1. strontium manganese sulfide Sr<sub>5</sub>MnS<sub>6</sub> (C2/m, no. 12): r²SCAN+rVV10 u<sub>rms</sub>(S) along a at 298 K 0.100 Å, b-axis RMS displacement of S at 298 K 0.100 Å, root-mean-square displacement of sulfur along the c axis at 298 K 0.101 Å
2. SrSe<sub>2</sub>O<sub>5</sub> (P-1, no. 2): DFT (r2SCAN) u<sub>rms</sub>(O) along a at 298 K 0.125 Å, b-axis RMS displacement of O at 298 K 0.126 Å, root-mean-square displacement of oxygen along the c axis at 298 K 0.129 Å
3. SrGe<sub>2</sub>B<sub>2</sub>O<sub>8</sub> (Pnma, no. 62): DFT (r2SCAN) u<sub>rms</sub>(Sr) along a at 298 K 0.091 Å, b-axis RMS displacement of Sr at 298 K 0.080 Å, root-mean-square displacement of strontium along the c axis at 298 K 0.079 Å, u<sub>rms</sub>(Ge) along a at 298 K 0.068 Å, b-axis RMS displacement of Ge at 298 K 0.063 Å, root-mean-square displacement of germanium along the c axis at 298 K 0.059 Å
4. Ba<sub>2</sub>P<sub>2</sub>TeO<sub>9</sub> (P-1, no. 2): DFT (r2SCAN) u<sub>rms</sub>(Ba) along a at 298 K 0.097 Å, b-axis RMS displacement of Ba at 298 K 0.098 Å, root-mean-square displacement of barium along the c axis at 298 K 0.101 Å, u<sub>rms</sub>(P) along a at 298 K 0.083 Å, b-axis RMS displacement of P at 298 K 0.086 Å, root-mean-square displacement of phosphorus along the c axis at 298 K 0.085 Å
5. YbB2O4 (Pbcn): DFT (r2SCAN) u<sub>rms</sub>(O) along a at 298 K 0.083 Å, b-axis RMS displacement of O at 298 K 0.083 Å, root-mean-square displacement of oxygen along the c axis at 298 K 0.144 Å
6. barium manganese gallium fluoride BaMnGaF<sub>7</sub> (C2/c, no. 15): r²SCAN+U u<sub>rms</sub>(Ga) along a at 298 K 0.090 Å, b-axis RMS displacement of Ga at 298 K 0.084 Å, root-mean-square displacement of gallium along the c axis at 298 K 0.083 Å, u<sub>rms</sub>(F) along a at 298 K 0.128 Å, b-axis RMS displacement of F at 298 K 0.120 Å, root-mean-square displacement of fluorine along the c axis at 298 K 0.122 Å
7. CaVP<sub>2</sub>O<sub>7</sub> (P-1, no. 2): r²SCAN+U u<sub>rms</sub>(P) along a at 298 K 0.073 Å, b-axis RMS displacement of P at 298 K 0.065 Å, root-mean-square displacement of phosphorus along the c axis at 298 K 0.068 Å, u<sub>rms</sub>(O) along a at 298 K 0.096 Å, b-axis RMS displacement of O at 298 K 0.087 Å, root-mean-square displacement of oxygen along the c axis at 298 K 0.090 Å
8. LaNiP (P63/mmc): DFT (r2SCAN) root-mean-square displacement of lanthanum along the c axis at 298 K 0.081 Å, rms displacement of La perpendicular to c at 298 K 0.079 Å, root-mean-square displacement of nickel along the c axis at 298 K 0.097 Å, rms displacement of Ni perpendicular to c at 298 K 0.081 Å, root-mean-square displacement of phosphorus along the c axis at 298 K 0.090 Å, rms displacement of P perpendicular to c at 298 K 0.074 Å
9. Ca<sub>2</sub>(CN<sub>2</sub>)F<sub>2</sub> (P-3m1, no. 164): DFT (r2SCAN) root-mean-square displacement of fluorine along the c axis at 298 K 0.098 Å, rms displacement of F perpendicular to c at 298 K 0.102 Å
10. CuMn<sub>2</sub>(PO<sub>4</sub>)<sub>2</sub> (P-1, no. 2): r²SCAN+U u<sub>rms</sub>(P) along a at 298 K 0.074 Å, b-axis RMS displacement of P at 298 K 0.076 Å, root-mean-square displacement of phosphorus along the c axis at 298 K 0.074 Å, u<sub>rms</sub>(O) along a at 298 K 0.097 Å, b-axis RMS displacement of O at 298 K 0.095 Å, root-mean-square displacement of oxygen along the c axis at 298 K 0.098 Å
11. copper niobium oxide CuNb<sub>2</sub>O<sub>6</sub> (P-1, no. 2): DFT (r2SCAN) u<sub>rms</sub>(O) along a at 298 K 0.097 Å, b-axis RMS displacement of O at 298 K 0.081 Å, root-mean-square displacement of oxygen along the c axis at 298 K 0.086 Å
12. MnInAlTe4 (I-4): r²SCAN+rVV10 root-mean-square displacement of tellurium along the c axis at 298 K 0.123 Å, rms displacement of Te perpendicular to c at 298 K 0.125 Å
13. Na-Au-Bi compound Na<sub>2</sub>AuBi (Cmcm, no. 63): r²SCAN+rVV10 u<sub>rms</sub>(Bi) along a at 298 K 0.135 Å, b-axis RMS displacement of Bi at 298 K 0.121 Å, root-mean-square displacement of bismuth along the c axis at 298 K 0.128 Å
14. ScPSe<sub>2</sub>S<sub>2</sub> (P-1, no. 2): r²SCAN+rVV10 u<sub>rms</sub>(Sc) along a at 298 K 0.100 Å, b-axis RMS displacement of Sc at 298 K 0.108 Å, root-mean-square displacement of scandium along the c axis at 298 K 0.136 Å, u<sub>rms</sub>(P) along a at 298 K 0.097 Å, b-axis RMS displacement of P at 298 K 0.103 Å, root-mean-square displacement of phosphorus along the c axis at 298 K 0.128 Å
15. kesterite Ag<sub>2</sub>ZnGeSe<sub>4</sub>: DFT (r2SCAN) root-mean-square displacement of selenium along the c axis at 298 K 0.143 Å, rms displacement of Se perpendicular to c at 298 K 0.125 Å
16. lanthanum aluminum sulfide La<sub>3</sub>AlS<sub>6</sub> (Cmc2<sub>1</sub>, no. 36): r²SCAN+rVV10 u<sub>rms</sub>(La) along a at 298 K 0.091 Å, b-axis RMS displacement of La at 298 K 0.094 Å, root-mean-square displacement of lanthanum along the c axis at 298 K 0.091 Å, u<sub>rms</sub>(Al) along a at 298 K 0.101 Å, b-axis RMS displacement of Al at 298 K 0.092 Å, root-mean-square displacement of aluminum along the c axis at 298 K 0.087 Å